Relaxed structures from a DFT study of a Si vacancy near the interface of SiO2 on relaxed Si0.5Ge0.5(001)

They can include metastable forms and reference structures, such as a clean host or a free molecule. Learned potentials proposed many of the starting structures, and made any amorphous part.

A periodic cell (Ge47H4O72Si88, charge -4), relaxed in r2SCAN:
211
Lattice="11.1006 0 0 0 11.1006 0 0.0499 0.6202 30.3851" pbc="T T T"
O 3.348 10.938 0.094
O 10.342 5.597 0.16
O 10.903 0.408 0.297
Ge 1.633 7.414 0.539
O 5.289 9.198 0.454
Ge 6.317 1.22 0.823
Si 0.968 1.452 0.838
Si 4.659 4.729 0.814
Si 6.555 6.278 0.787
Si 9.868 10.351 0.839
Si 9.487 4.448 0.956
Si 5.844 8.327 1.74
Ge 2.918 0.514 1.88
Si 2.824 5.812 1.87
Ge 0.053 8.647 1.992
Si 8.146 0.22 2.076
Ge 10.983 3.056 2.119
Ge 5.022 2.81 2.374
Si 8.101 5.58 2.377
Si 1.496 4.407 3.296
Ge 9.69 7.147 3.337
Ge 4.228 7.216 3.256
Si 1.549 9.977 3.276
Si 6.94 9.771 3.358
Ge 9.574 1.606 3.479
Si 6.793 4.109 3.585
Ge 5.355 0.247 4.456
Si 3.052 3.02 4.462
Ge 0.066 0.165 4.693
Ge 0.044 5.719 4.708
Si 2.858 8.599 4.701
Ge 5.531 5.736 4.782
Si 8.39 8.543 4.764
Si 8.267 2.923 4.954
Ge 1.592 1.63 5.954
Ge 6.89 1.372 6.113
Si 4.125 4.344 6.11
Si 9.741 4.34 6.135
Ge 1.489 7.137 6.073
Ge 7.025 7.118 6.133
Si 4.251 9.928 6.072
Si 9.758 9.912 6.125
Si 2.841 0.156 7.433
Ge 0.118 2.966 7.437
Ge 5.585 2.951 7.466
Si 2.787 5.69 7.494
Si 8.376 5.691 7.514
Ge 0.071 8.537 7.497
Ge 5.591 8.546 7.498
Si 8.367 11.22 7.517
Ge 4.156 1.567 8.882
Ge 9.755 1.556 8.852
Si 1.453 4.335 8.888
Si 7.011 4.309 8.88
Ge 4.169 7.103 8.869
Ge 9.724 7.12 8.893
Si 1.488 9.917 8.871
Si 7.01 9.883 8.903
Si 8.397 2.963 10.249
Si 2.816 2.993 10.271
Ge 0.029 5.677 10.273
Ge 5.58 5.673 10.253
Si 2.832 8.535 10.257
Si 8.346 8.527 10.274
Ge 0.058 11.255 10.273
Ge 5.607 11.263 10.271
Si 4.197 9.889 11.639
Si 9.715 9.881 11.628
Ge 1.484 1.581 11.678
Ge 7.044 1.583 11.678
Si 4.172 4.331 11.663
Si 9.716 4.313 11.667
Ge 1.475 7.083 11.651
Ge 6.992 7.094 11.654
Si 8.337 5.664 13.011
Ge 11.098 8.482 12.974
Si 8.397 11.234 13.036
Si 2.876 11.252 13
Ge 0.07 3.011 13.089
Ge 5.639 3.065 13.056
Si 2.801 5.634 13.059
Ge 5.569 8.516 13.063
Si 1.425 9.882 14.25
Ge 4.274 1.587 14.415
Ge 9.724 7.005 14.405
Si 7.052 9.851 14.411
Ge 9.732 1.579 14.453
Si 6.973 4.46 14.521
Ge 4.096 7.088 14.452
Si 1.496 4.312 14.555
Si 2.649 8.526 15.712
Si 8.343 3.035 15.789
Si 8.411 8.47 15.769
Ge 0.12 11.218 15.752
Ge 5.748 11.255 15.803
Si 2.856 2.879 15.903
Ge 0.092 5.746 15.94
Ge 5.541 5.837 15.953
Si 10.229 9.411 16.936
Ge 3.779 10.259 16.852
Si 2.041 0.849 16.965
Si 7.163 1.563 17.142
Si 0.863 7.755 17.074
Si 4.257 4.261 17.232
Ge 9.851 4.158 17.291
Si 6.975 7.319 17.255
H 10.831 3.103 17.835
O 8.389 0.949 18.109
O 7.652 6.218 18.255
O 6.41 8.456 18.338
H 3.95 9.868 18.319
Si 5.525 2.637 18.381
O 3.322 5.067 18.395
O 9.838 9.849 18.499
O 1.849 0.743 18.645
O 1.081 7.64 18.743
O 4.362 1.552 18.83
Si 8.827 5.443 19.035
Si 8.949 11.002 19.192
Si 2.924 1.538 19.552
Si 2.395 4.572 19.62
O 0.904 5.17 19.554
O 9.855 6.58 19.615
O 2.263 2.991 19.682
O 6.179 3.081 19.818
Si 0.355 6.671 19.807
Si 6.598 9.088 19.806
O 7.644 10.312 19.881
O 9.883 0.665 20.309
O 8.137 4.749 20.354
O 5.158 9.62 20.373
Si 6.703 4.185 20.845
O 5.587 5.357 20.925
O 7.101 7.963 20.891
O 3.193 0.991 21.044
O 2.988 5.008 21.058
O 3.943 7.409 21.126
O 0.686 7.129 21.327
Si 4.218 5.882 21.581
Si 4.364 8.897 21.59
Si 10.441 11.398 21.785
O 9.921 9.891 22.024
O 0.942 11.376 22.048
O 3.056 9.706 22.057
Si 2.544 11.24 22.235
O 6.861 3.457 22.276
Si 6.868 7.94 22.494
O 5.459 8.71 22.797
O 9.807 1.299 22.878
Si 0.553 6.877 22.91
O 6.843 6.431 23.051
O 4.224 5.755 23.196
O 10.991 5.452 23.28
O 8.047 8.648 23.297
Si 9.574 9.101 23.377
O 1.982 7 23.635
O 10.665 7.954 23.574
O 3.08 0.64 23.675
Si 6.539 3.028 23.794
O 5.139 2.244 23.923
Si 9.272 1.97 24.244
O 7.658 1.965 24.271
O 9.751 3.486 24.252
Si 3.215 6.261 24.363
Si 10.093 5.011 24.557
Si 7.141 5.898 24.559
O 6.562 4.387 24.69
O 8.743 5.88 24.703
O 9.621 10.032 24.654
Si 4.044 1.384 24.752
O 2.753 4.981 25.21
O 3.93 7.333 25.322
O 9.822 1.265 25.586
O 3.127 2.428 25.559
O 6.498 6.932 25.624
O 4.741 11.476 25.814
O 10.897 5.169 25.933
Si 10.186 10.823 25.91
O 0.687 10.634 26.037
Si 3.156 3.858 26.301
Si 5.161 7.52 26.366
O 5.234 9.084 26.749
O 4.59 4.153 26.966
Si 4.543 10.513 27.137
O 9.484 10.25 27.24
O 2.939 10.336 27.318
O 2.112 3.857 27.495
Si 10.593 5.065 27.527
Si 1.457 10.923 27.456
O 1.328 1.402 27.68
O 4.929 6.641 27.694
O 9.081 5.566 27.819
O 10.768 3.519 28.014
O 6.713 4.687 28.229
Si 5.151 5.091 28.172
Si 1.135 2.868 28.313
O 0.553 6.038 28.266
O 5.152 11.1 28.507
Si 10.158 9.704 28.622
O 0.625 10.163 28.606
O 10.198 8.105 28.724
Si 7.962 5.378 28.99
Si 0.137 7.068 29.472
O 4.432 4.889 29.588
O 7.39 6.751 29.66
O 9.311 10.331 29.825
O 1.515 2.87 29.854
H 6.915 2.674 30.044
O 8.606 4.411 30.125
Si 4.948 11.258 30.176
H 2.679 9.015 30.314

A periodic cell (Ge47H4O72Si88, charge -3, net moment 1 μB), relaxed in r2SCAN:
211
Lattice="11.1006 0 0 0 11.1006 0 0.0499 0.6202 30.3851" pbc="T T T"
O 3.119 0.117 0.138
O 10.441 5.43 0.085
O 0.438 0.152 0.447
Ge 6.491 1.167 0.56
Ge 1.662 7.335 0.574
O 4.933 9.316 0.582
Si 4.712 4.793 0.734
Si 1.821 1.044 0.785
Si 6.619 6.331 0.751
Si 9.636 4.265 0.91
Si 10.216 10.346 0.854
Si 5.731 8.385 1.703
Si 8.319 0.216 1.942
Si 2.854 5.733 1.902
Ge 0.173 2.782 1.984
Ge 5.493 2.91 2.004
Ge 0.155 8.585 2.08
Si 8.23 5.554 2.294
Ge 3.714 1.476 3.002
Si 6.984 9.807 3.207
Si 1.427 4.366 3.297
Ge 4.197 7.207 3.258
Ge 9.679 7.156 3.322
Si 1.589 10.058 3.294
Ge 9.659 1.596 3.413
Si 6.891 4.158 3.533
Ge 5.385 0.128 4.45
Si 2.755 2.959 4.666
Ge 5.478 5.678 4.733
Ge 11.084 5.711 4.691
Si 8.306 8.532 4.715
Si 2.77 8.571 4.688
Ge 11.084 11.165 4.711
Si 8.318 2.918 4.874
Ge 6.861 1.437 6.041
Ge 1.374 1.564 6.071
Si 4.069 4.303 6.109
Si 9.7 4.344 6.141
Ge 1.435 7.106 6.074
Ge 6.952 7.09 6.089
Si 4.145 9.89 6.056
Si 9.653 9.875 6.125
Si 2.764 11.242 7.446
Ge 5.531 2.941 7.458
Ge 11.1 2.964 7.509
Si 2.73 5.665 7.492
Si 8.315 5.693 7.498
Ge 5.542 8.537 7.468
Ge 11.099 8.513 7.483
Si 8.256 11.201 7.482
Ge 4.107 7.1 8.847
Ge 4.107 1.545 8.874
Ge 9.639 1.535 8.856
Si 1.399 4.318 8.906
Si 6.956 4.306 8.866
Ge 9.67 7.101 8.892
Si 1.419 9.883 8.871
Si 6.937 9.869 8.9
Ge 5.524 5.678 10.237
Si 2.77 2.972 10.27
Si 8.319 2.958 10.256
Ge 11.073 5.663 10.282
Si 2.769 8.51 10.259
Si 8.293 8.516 10.265
Ge 5.542 11.245 10.282
Ge 11.094 11.24 10.26
Si 4.131 9.871 11.645
Si 9.659 9.871 11.626
Ge 1.423 1.569 11.671
Ge 6.974 1.575 11.684
Si 4.118 4.332 11.654
Si 9.658 4.298 11.671
Ge 1.412 7.071 11.657
Ge 6.936 7.09 11.652
Si 8.286 5.659 13.013
Ge 11.044 8.482 12.979
Si 2.807 11.246 13.005
Si 8.344 11.234 13.036
Ge 11.117 2.999 13.091
Ge 5.578 3.059 13.055
Si 2.751 5.634 13.066
Ge 5.516 8.509 13.066
Si 1.367 9.876 14.265
Ge 4.221 1.579 14.413
Ge 9.676 7.001 14.404
Si 7.003 9.851 14.409
Ge 9.685 1.569 14.457
Si 6.922 4.451 14.518
Ge 4.049 7.085 14.458
Si 1.44 4.309 14.556
Si 2.601 8.519 15.724
Si 8.301 3.029 15.791
Si 8.368 8.474 15.763
Ge 0.07 11.216 15.769
Ge 5.706 11.256 15.81
Si 2.803 2.874 15.9
Ge 0.043 5.747 15.944
Ge 5.497 5.84 15.958
Si 10.182 9.405 16.95
Ge 3.736 10.257 16.856
Si 1.996 0.848 16.978
Si 0.819 7.749 17.099
Si 7.131 1.56 17.159
Si 4.21 4.257 17.231
Ge 9.809 4.158 17.294
Si 6.938 7.33 17.256
H 10.794 3.101 17.82
O 8.363 0.953 18.117
O 7.632 6.229 18.237
O 6.375 8.469 18.332
H 3.914 9.865 18.321
Si 5.483 2.639 18.387
O 3.287 5.059 18.398
O 9.789 9.842 18.507
O 1.819 0.741 18.655
O 4.328 1.544 18.821
O 1.045 7.634 18.763
Si 8.796 5.452 19.035
Si 8.917 11.005 19.207
Si 2.898 1.534 19.565
Si 2.369 4.567 19.634
O 0.878 5.162 19.56
O 9.829 6.577 19.621
O 2.238 2.987 19.688
O 6.105 3.13 19.817
Si 0.326 6.659 19.834
Si 6.562 9.095 19.808
O 7.603 10.326 19.886
O 9.863 0.658 20.317
O 8.095 4.759 20.34
O 5.123 9.62 20.378
Si 6.653 4.228 20.842
O 5.559 5.421 20.925
O 7.08 7.964 20.873
O 3.186 0.997 21.055
O 2.971 5.001 21.068
O 3.863 7.428 21.114
O 0.655 7.086 21.361
Si 4.178 5.913 21.584
Si 4.326 8.899 21.596
Si 10.433 11.392 21.793
O 9.973 9.863 22.015
O 3.039 9.729 22.087
O 0.933 11.428 22.069
O 6.81 3.504 22.268
Si 2.534 11.266 22.262
Si 6.863 7.943 22.479
O 5.43 8.666 22.787
O 9.747 1.251 22.888
O 6.924 6.437 23.046
Si 0.538 6.863 22.953
O 4.209 5.807 23.2
O 8.014 8.721 23.259
O 11.045 5.422 23.374
Si 9.56 9.101 23.366
O 10.597 7.909 23.583
O 3.083 0.664 23.7
O 1.97 7.061 23.665
Si 6.497 3.083 23.788
O 5.074 2.349 23.922
O 7.572 1.963 24.23
Si 9.183 1.959 24.224
O 9.666 3.474 24.178
Si 3.216 6.324 24.379
Si 10.099 4.947 24.603
Si 7.193 5.931 24.569
O 9.62 10.03 24.645
O 6.586 4.43 24.698
Si 4.031 1.446 24.767
O 8.791 5.883 24.78
O 2.745 5.051 25.239
O 3.958 7.396 25.323
O 9.677 1.276 25.602
O 3.092 2.474 25.574
O 6.538 7.007 25.589
O 4.786 11.582 25.84
Si 10.139 10.856 25.896
O 10.897 4.924 25.994
O 0.651 10.801 25.97
Si 3.162 3.91 26.305
Si 5.208 7.596 26.34
O 5.279 9.163 26.75
O 4.618 4.216 26.922
O 2.924 10.342 27.123
Si 4.522 10.568 27.113
O 9.515 10.205 27.234
Si 1.47 10.957 27.37
O 2.167 3.885 27.542
Si 10.665 5.009 27.598
O 5.007 6.707 27.669
O 1.382 1.401 27.786
O 9.141 5.492 27.866
Si 5.188 5.15 28.123
O 6.732 4.693 28.235
O 0.578 6.142 28.168
O 10.918 3.553 28.298
Si 1.298 2.871 28.452
O 0.726 10.043 28.465
Si 10.242 9.707 28.606
O 4.926 11.134 28.577
O 10.162 8.127 28.876
Si 7.998 5.34 29.009
O 4.43 4.982 29.529
Si 0.161 7.052 29.469
H 7.1 2.301 29.616
O 7.451 6.747 29.641
O 9.574 10.537 29.797
O 1.865 2.824 29.939
O 8.585 4.348 30.157
Si 4.715 11.379 30.236
H 2.712 8.932 30.353

A periodic cell (Ge47H4O72Si88, charge -3, net moment 1 μB), relaxed in r2SCAN:
211
Lattice="11.1006 0 0 0 11.1006 0 0.0499 0.6202 30.3851" pbc="T T T"
O 3.286 10.889 0.119
O 10.324 5.607 0.156
O 10.83 0.426 0.273
Ge 1.593 7.447 0.516
O 5.297 9.222 0.471
Si 0.923 1.435 0.816
Si 4.623 4.774 0.819
Si 6.547 6.282 0.789
Si 9.802 10.369 0.819
Ge 6.193 1.246 0.93
Si 9.48 4.448 0.944
Si 5.84 8.334 1.747
Ge 2.836 0.482 1.887
Si 2.79 5.854 1.852
Ge 0.003 8.657 1.973
Si 8.104 0.247 2.093
Ge 10.978 3.058 2.102
Ge 5.007 2.918 2.448
Si 8.101 5.581 2.369
Si 1.5 4.41 3.258
Ge 9.696 7.136 3.336
Ge 4.225 7.22 3.253
Si 1.515 9.949 3.269
Si 6.945 9.764 3.371
Ge 9.576 1.612 3.472
Si 6.818 4.141 3.63
Si 3.124 3.055 4.381
Ge 5.375 0.236 4.482
Ge 0.068 0.165 4.68
Ge 0.065 5.71 4.705
Si 2.856 8.597 4.696
Ge 5.55 5.776 4.8
Si 8.411 8.542 4.763
Si 8.288 2.918 4.966
Ge 1.649 1.615 5.895
Ge 6.914 1.366 6.122
Si 4.163 4.347 6.1
Si 9.766 4.338 6.135
Ge 1.499 7.136 6.07
Ge 7.056 7.134 6.147
Si 4.262 9.913 6.074
Si 9.774 9.913 6.125
Si 2.864 0.152 7.423
Ge 0.176 2.968 7.404
Ge 5.606 2.946 7.466
Si 2.803 5.689 7.482
Si 8.4 5.689 7.516
Ge 0.085 8.536 7.495
Ge 5.615 8.55 7.502
Si 8.39 11.219 7.523
Ge 9.808 1.551 8.828
Ge 4.175 1.562 8.877
Si 1.481 4.332 8.883
Si 7.035 4.303 8.873
Ge 4.2 7.095 8.857
Ge 9.746 7.117 8.893
Si 1.509 9.911 8.864
Si 7.032 9.883 8.909
Si 8.437 2.955 10.228
Ge 5.606 5.668 10.25
Si 2.856 8.522 10.247
Si 2.839 2.985 10.267
Ge 0.049 5.669 10.268
Si 8.366 8.52 10.274
Ge 0.09 11.247 10.273
Ge 5.625 11.263 10.273
Ge 1.494 7.077 11.641
Si 4.218 9.881 11.637
Si 9.737 9.877 11.624
Ge 1.506 1.581 11.679
Ge 7.076 1.58 11.665
Si 4.194 4.329 11.657
Si 9.739 4.306 11.664
Ge 7.011 7.091 11.655
Ge 5.665 3.055 13.041
Si 8.359 5.658 13.01
Ge 11.119 8.477 12.969
Si 2.894 11.249 13.004
Si 8.418 11.231 13.034
Ge 0.085 3.003 13.089
Si 2.821 5.635 13.057
Ge 5.588 8.509 13.061
Si 1.441 9.875 14.251
Ge 4.305 1.579 14.403
Ge 9.748 7 14.399
Ge 4.115 7.086 14.449
Si 7.074 9.843 14.404
Ge 9.751 1.573 14.453
Si 6.992 4.45 14.511
Si 1.509 4.311 14.551
Si 2.666 8.517 15.713
Si 8.362 3.028 15.789
Si 8.428 8.46 15.765
Ge 0.134 11.21 15.752
Ge 5.765 11.243 15.798
Si 2.876 2.869 15.887
Ge 0.104 5.739 15.945
Ge 5.557 5.832 15.947
Ge 3.796 10.252 16.848
Si 10.241 9.406 16.938
Si 2.058 0.842 16.958
Si 7.174 1.558 17.141
Si 0.877 7.75 17.079
Si 4.267 4.257 17.23
Ge 9.862 4.153 17.302
Si 6.992 7.307 17.256
H 10.848 3.094 17.824
O 8.395 0.932 18.097
O 7.664 6.199 18.247
O 6.42 8.443 18.33
H 3.974 9.868 18.314
Si 5.536 2.633 18.39
O 3.325 5.063 18.379
O 9.846 9.842 18.497
O 1.867 0.736 18.632
O 1.09 7.643 18.744
O 4.372 1.55 18.831
Si 8.836 5.438 19.049
Si 8.952 10.993 19.191
O 0.912 5.174 19.542
Si 2.93 1.537 19.551
Si 2.4 4.571 19.61
O 9.864 6.582 19.61
O 2.265 2.99 19.654
O 6.198 3.089 19.814
Si 0.363 6.673 19.811
Si 6.597 9.076 19.803
O 7.644 10.302 19.87
O 9.882 0.664 20.301
O 8.143 4.754 20.368
O 5.154 9.609 20.357
Si 6.706 4.189 20.858
O 5.588 5.358 20.928
O 7.096 7.954 20.889
O 3.189 1.002 21.045
O 2.997 4.998 21.047
O 3.935 7.405 21.122
O 0.693 7.127 21.329
Si 4.216 5.881 21.583
Si 4.356 8.895 21.58
Si 10.437 11.401 21.782
O 3.05 9.71 22.039
O 9.917 9.892 22.016
O 0.938 11.383 22.046
Si 2.54 11.243 22.233
O 6.85 3.455 22.285
Si 6.859 7.94 22.494
O 5.45 8.715 22.787
O 9.794 1.301 22.868
Si 0.55 6.882 22.914
O 6.827 6.436 23.063
O 4.212 5.755 23.197
O 10.987 5.457 23.281
O 8.039 8.652 23.289
Si 9.565 9.104 23.368
O 1.977 7.008 23.644
O 10.656 7.958 23.567
O 3.078 0.632 23.676
Si 6.531 3.027 23.807
O 5.135 2.238 23.941
Si 9.267 1.973 24.238
O 9.742 3.491 24.238
O 7.654 1.966 24.279
Si 3.211 6.268 24.368
Si 10.083 5.012 24.551
Si 7.131 5.902 24.57
O 9.609 10.037 24.646
O 6.552 4.39 24.7
O 8.734 5.884 24.705
Si 4.031 1.381 24.761
O 2.753 4.991 25.222
O 3.93 7.34 25.326
O 9.832 1.271 25.577
O 3.107 2.43 25.554
O 6.492 6.934 25.644
O 4.711 11.473 25.838
O 10.884 5.16 25.932
Si 10.173 10.825 25.902
O 0.671 10.612 26.045
Si 3.14 3.855 26.303
Si 5.151 7.519 26.381
O 5.216 9.082 26.787
O 4.569 4.133 26.989
O 9.455 10.263 27.231
Si 4.516 10.512 27.159
O 2.915 10.324 27.351
O 2.088 3.857 27.492
Si 10.577 5.061 27.522
Si 1.431 10.914 27.463
O 1.308 1.397 27.67
O 4.911 6.628 27.704
O 9.064 5.564 27.821
O 10.748 3.519 28.023
O 6.697 4.672 28.239
Si 5.136 5.08 28.18
Si 1.115 2.861 28.303
O 0.532 6.042 28.261
O 5.115 11.117 28.534
Si 10.118 9.711 28.613
O 0.584 10.175 28.619
O 10.163 8.11 28.715
Si 7.947 5.368 28.988
Si 0.107 7.077 29.455
O 4.432 4.881 29.613
O 7.372 6.74 29.667
O 1.501 2.847 29.846
O 9.255 10.324 29.816
O 8.593 4.403 30.126
H 6.73 2.83 30.225
Si 4.89 11.26 30.194
H 2.64 9.052 30.305

A periodic cell (Ge47H4O72Si88, charge +1, net moment 1 μB), relaxed in r2SCAN:
211
Lattice="11.1006 0 0 0 11.1006 0 0.0499 0.6202 30.3851" pbc="T T T"
H 2.67 8.357 0.032
O 10.47 5.509 0.18
O 3.054 0.329 0.332
O 0.367 0.017 0.522
Si 1.575 1.111 0.504
Ge 6.484 1.127 0.511
Ge 1.703 7.296 0.535
Si 4.716 4.802 0.702
Si 6.623 6.359 0.72
O 4.798 9.408 0.716
Si 9.652 4.279 0.858
Si 10.112 10.243 0.863
Si 5.696 8.417 1.705
Si 8.282 0.177 1.942
Ge 0.238 2.775 1.931
Ge 5.574 2.913 1.926
Si 2.884 5.721 1.904
Ge 0.076 8.431 2.006
Si 8.229 5.529 2.267
Si 7.015 9.76 3.234
Ge 9.697 1.57 3.341
Si 1.501 4.318 3.286
Ge 4.261 7.147 3.256
Ge 4.128 1.586 3.381
Ge 9.683 7.045 3.403
Si 6.927 4.131 3.548
Si 1.238 9.59 3.694
Ge 5.573 11.157 4.636
Ge 0.049 5.627 4.712
Si 8.345 8.491 4.74
Ge 11.064 0.132 4.793
Si 2.794 2.983 4.757
Ge 5.535 5.65 4.759
Si 2.94 8.481 4.776
Si 8.392 2.893 4.854
Ge 6.985 1.458 6.133
Ge 1.442 1.55 6.138
Ge 1.438 7.071 6.114
Ge 6.995 7.062 6.126
Si 4.137 4.32 6.175
Si 9.745 4.304 6.169
Si 9.669 9.82 6.184
Si 4.211 9.882 6.156
Ge 5.585 2.933 7.507
Si 8.363 5.668 7.522
Ge 0.038 8.494 7.533
Ge 5.601 8.501 7.528
Si 2.809 11.225 7.514
Ge 0.039 2.942 7.552
Si 2.79 5.673 7.55
Si 8.334 11.19 7.56
Ge 4.161 1.537 8.915
Ge 9.713 1.518 8.919
Si 1.428 4.318 8.933
Si 7.004 4.299 8.906
Ge 4.163 7.094 8.907
Ge 9.705 7.075 8.926
Si 1.458 9.866 8.918
Si 6.985 9.851 8.943
Si 8.369 2.943 10.293
Si 2.813 2.967 10.295
Ge 5.575 5.666 10.284
Ge 11.109 5.653 10.319
Si 2.811 8.496 10.305
Si 8.338 8.498 10.301
Ge 0.046 11.223 10.319
Ge 5.588 11.236 10.32
Ge 1.46 1.58 11.71
Ge 7.015 1.571 11.712
Si 4.161 4.325 11.684
Si 9.703 4.287 11.709
Ge 1.445 7.06 11.684
Ge 6.972 7.09 11.691
Si 4.177 9.862 11.683
Si 9.696 9.857 11.663
Ge 11.083 8.468 13.01
Si 2.857 11.255 13.048
Ge 0.044 2.989 13.134
Ge 5.61 3.035 13.079
Si 2.782 5.631 13.095
Si 8.323 5.656 13.051
Ge 5.551 8.495 13.1
Si 8.381 11.233 13.074
Si 1.397 9.879 14.284
Ge 4.267 1.573 14.447
Ge 9.721 6.991 14.428
Si 7.035 9.841 14.428
Ge 9.713 1.568 14.496
Si 6.945 4.439 14.534
Ge 4.079 7.079 14.477
Si 1.464 4.309 14.587
Si 2.635 8.517 15.734
Si 8.332 3.031 15.828
Si 8.403 8.462 15.772
Ge 0.093 11.213 15.79
Ge 5.722 11.234 15.833
Si 2.836 2.859 15.919
Ge 0.064 5.735 15.984
Ge 5.513 5.832 15.973
Ge 3.754 10.247 16.878
Si 2.019 0.84 17.001
Si 10.199 9.409 16.973
Si 0.845 7.758 17.101
Si 7.137 1.56 17.179
Si 4.218 4.268 17.274
Si 6.955 7.326 17.251
Ge 9.821 4.167 17.354
H 10.808 3.096 17.838
O 8.362 0.919 18.097
O 7.63 6.215 18.219
O 6.375 8.494 18.261
H 3.939 9.86 18.336
Si 5.5 2.643 18.436
O 3.248 5.074 18.374
O 9.816 9.853 18.516
O 1.839 0.731 18.66
O 1.074 7.67 18.746
O 4.321 1.577 18.847
Si 8.798 5.497 19.07
Si 8.918 11.001 19.226
Si 2.881 1.564 19.587
O 2.185 3.006 19.622
Si 2.326 4.587 19.625
O 0.85 5.217 19.555
O 9.827 6.654 19.58
O 6.211 3.107 19.817
Si 0.324 6.725 19.831
Si 6.538 9.092 19.761
O 7.602 10.3 19.866
O 9.844 0.684 20.32
O 5.096 9.632 20.297
O 8.106 4.822 20.376
O 7.006 7.911 20.787
Si 6.676 4.233 20.864
O 5.52 5.364 20.887
O 3.854 7.421 21.009
O 3.162 1.061 21.082
O 2.942 4.994 21.053
O 0.642 7.21 21.333
Si 4.155 5.92 21.536
Si 4.288 8.899 21.508
Si 10.417 11.432 21.806
O 2.998 9.728 21.984
O 9.919 9.919 22.032
O 0.919 11.435 22.065
Si 2.516 11.257 22.247
O 6.856 3.509 22.285
Si 6.792 7.904 22.396
O 5.384 8.672 22.705
O 9.76 1.31 22.901
Si 0.507 6.957 22.922
O 6.805 6.41 22.991
O 7.981 8.63 23.143
O 10.969 5.505 23.234
O 4.177 5.879 23.151
Si 9.478 9.11 23.342
O 1.933 7.117 23.648
O 10.59 7.995 23.608
O 3.094 0.583 23.701
Si 6.516 3.075 23.797
O 5.172 2.195 23.868
Si 9.281 2.001 24.276
O 7.678 2.101 24.33
O 9.91 3.463 24.319
Si 3.201 6.404 24.333
Si 10.097 5.03 24.509
Si 7.092 5.917 24.51
O 9.338 10.008 24.648
Si 4.055 1.405 24.72
O 6.429 4.442 24.685
O 8.69 5.803 24.659
O 2.781 5.123 25.203
O 3.94 7.473 25.293
O 3.141 2.526 25.421
O 9.752 1.226 25.619
O 6.506 7.012 25.565
O 10.904 5.301 25.879
O 0.527 10.486 25.873
Si 10.025 10.757 25.857
O 4.724 11.592 25.903
Si 3.171 3.928 26.195
Si 5.185 7.617 26.317
O 5.257 9.167 26.819
O 4.575 4.179 26.951
O 2.846 10.248 27.067
Si 4.433 10.543 27.121
O 9.422 10.179 27.249
Si 1.376 10.847 27.202
O 1.26 1.343 27.404
O 2.082 3.851 27.357
Si 10.616 5.093 27.443
O 4.972 6.702 27.642
O 9.117 5.6 27.814
O 10.75 3.523 27.895
Si 1.1 2.804 28.053
Si 5.157 5.154 28.091
O 0.587 6.027 28.239
O 6.705 4.711 28.256
O 0.662 10.131 28.468
Si 10.203 9.684 28.573
O 4.702 11.124 28.645
O 10.215 8.099 28.84
Si 7.993 5.383 28.949
Si 0.178 7.02 29.448
O 4.412 4.993 29.527
H 7.133 2.284 29.6
O 1.515 2.696 29.601
O 7.463 6.778 29.641
O 9.5 10.409 29.829
O 8.634 4.387 30.087
Si 4.602 11.431 30.272
